| Formula | Symmetry | measured | Theory | Heat of formation [eV/atom] |
|---|---|---|---|---|
| Na4MgGe2Se6 | C2 | - | r2SCAN+rVV10 | -1.0 |
| Tb2ThAl6 | P6/mmm | - | r2SCAN meta-GGA | -0.5 |
| SnF4 | I4/mmm | formation enthalpy = -1188 kJ/mol (298.15 K) | r2SCAN+rVV10 | -2.7 |
| PrNiAs2 | P4/nmm | - | r2SCAN meta-GGA | -1.0 |
| CsOH | Pnma | CsOH (Cmcm): formation enthalpy = -406.5 kJ/mol (298 K) | PBE0 | -1.3 |
| Cd4Al6O12Te | I-43m | - | r2SCAN meta-GGA | -2.5 |
| Hf2Re | I4/mmm | - | DFT (PBE) | -0.2 |
| RbTaWO6 | Ima2 | - | r2SCAN meta-GGA | -2.7 |